| crystal | space group | system | theory | remark | result |
|---|---|---|---|---|---|
| silicon | - | substitutional Ga impurity | r2SCAN, against HSE06's band edges | - | acceptor CTL w.r.t. VBM 0.14 eV; distance of the deepest charge transition level from the closer band edge 0.14 eV |
| V3O2Te4 | C2/m | - | r2SCAN+rVV10 | the magnetic order is undecided | largest local moment 2.21 μB; Js 0.29 T; unsigned degree of spin polarisation at EF 76 %; energy of the lowest non-ferromagnetic order relative to the ferromagnetic state 3 meV per magnetic atom |
| brannerite-type manganese metavanadate(10-1) slab | - | - | r2SCAN+U | - | cation-site H2O adsorption energy -0.78 eV; cation-site CO adsorption energy -0.35 eV; adsorption energy difference (CO minus H2O) at a metal or metalloid cation site 0.43 eV |
| SbTe2Se6(20-1) slab | C2/m, No. 12 | - | r2SCAN+D4 | - | E_vac − EF 5.41 eV |
| In2MgSiN4 | I-42m, No. 121 | - | HSE06 | - | calculated bandgap energy 2.46 eV |
| Pt2NiZnO6 | Cmmm, No. 65 | - | r2SCAN | - | elastic shear modulus 74 GPa; Young's modulus (Y) 201 GPa |
| wollastonite-1A (calcium metasilicate) | - | - | HSE06 | - | calculated minimum direct energy gap 6.82 eV |
| Ba3CaCr4P8O32 | C2, No. 5 | - | r2SCAN+U | the magnetic order is undecided | net magnetization 0.17 μB/atom |
| AlTa4C3 | P63/mmc, No. 194 | interstitial B atom | r2SCAN | with one C atom pushed out of its site | excess volume of the cell with one added B atom over the pristine cell 6.5 Å^3 |
| CuGeAsTe | Pmn21, No. 31 | - | r2SCAN+rVV10 | - | atomic volume 24.0 Å³ per atom |
| hexagonal Mn3Ge | - | - | r2SCAN | - | atomic volume 13.7 Å³ per atom |
| Zn4Te3Se | P-43m, No. 215 | interstitial P atom | the study of a defect (r2SCAN+rVV10, against HSE06's band edges) | - | mid-gap defect formation energy in the most favourable chemical-potential limit 2.54 eV; interstitial formation energy at mid-gap (elemental reference) 2.54 eV |